Computed values

r²SCAN + T-matrix and Boltzmann transport gives the Cr_Si defect in zinc-blende Ge0.5Si0.5 (F-43m) (ordered host lattice, charge-neutral defect, N↑ − N↓ = 2) (remark: this method missed its lab check; leaves out scattering by the defect's spin or reorientation; the real, disordered material conducts heat much less well) a κ_lat(300 K) at a defect concentration of 1×10¹⁷ cm⁻³ of 127 W m-1 K-1, a lattice thermal conductivity at 300 K for a defect concentration of 1 × 10¹⁸ cm⁻³ of 123 W m-1 K-1, a κ_L at 300 K with 1 × 10¹⁹ defects/cm³ of 98.5 W m-1 K-1, a k_ph (300 K, defect conc. 1e20 cm⁻³) of 50.4 W m-1 K-1 and a lattice part of the thermal conductivity at 300 K with 1 × 10²¹ defects per cm³ of 18.2 W m-1 K-1. transition-state theory on r²SCAN+rVV10 gives the reaction N-H* + Ru(tmm)(CO)3 → N-Ru(CO)3(tmm·H)* (Ru(tmm)(CO)3 = tricarbonyl(trimethylenemethane)ruthenium) at a full inhibitor layer of hexafluoroacetylacetone (enol) (bound by Hhfac + NH2* → C5HO2F6* + NH3; 1.7 per nm²), less one molecule per cell, on amorphous Si3N4 with 4.3×10¹⁴ cm⁻² NH2 and 4.3×10¹⁴ cm⁻² NH (1.16 nm² slab cell, gas phase at 10 Pa) (remark: not checked against measurements; its edge-sharing tetrahedra may be unusually reactive; one patch of a glass that a learned potential made; the product can fall back, so it assumes a further step that takes 1 s; the slab has a lower form; with estimated vibrations) a log10 of the net rate per site in s⁻¹ at 150 °C, for this reaction in the absence of competing ones of -8.9, a log10 of the net rate per site in s⁻¹ at 250 °C, for this reaction in the absence of competing ones of -9.8 and a log10 of the net rate per site in s⁻¹ at 350 °C, for this reaction in the absence of competing ones of -10.4. r²SCAN+rVV10 predicts that a surface W atom (bonded to 10 W, and to Cl of the adsorbate; level with the adsorbate-free surface's top heavy atom; one of 4 alike) beside reacted AlCl3 (split into AlCl (on W) and 2 × Cl (on W)) on bare W(110) surface (θ = 0.88 nm⁻²) (remark: other products may be lower) has a minimum W–W bond length of 2.65 angstrom, a maximum W–W bond length of 3.16 angstrom and a W–Cl bond length to the adsorbate of 2.52 angstrom. transition-state theory on rev-vdW-DF2//r²SCAN+rVV10 predicts that tetrakis(dimethylamido)hafnium adsorbed on a full inhibitor layer of CF3COOH (bound by CF3COOH + OH* → C2O2F3* + H2O; 3.4 per nm²) on amorphous SiO2 with 4.1 OH per nm² (1.45 nm² cell, gas at 10 Pa) (remark: not checked against measurements; one patch of a glass that a learned potential made; the slab has a lower form; with estimated vibrations) has a log10 of the equilibrium fractional coverage by the intact molecule at 250 °C, ignoring reactions of -15.7.